Calculations on CsLiO₂Cl [Cm] with WC yield a calculated electronic band gap of 0.0 eV. Calculations on CsLiZnF₆ [P312] (+4.5% shear strain between [11-20] and [1-100]) with PBEsol+U yield a near-Fermi-level density of states (DOS, window half-width ≈ 0.2 eV) of 1.839 states/eV per atom.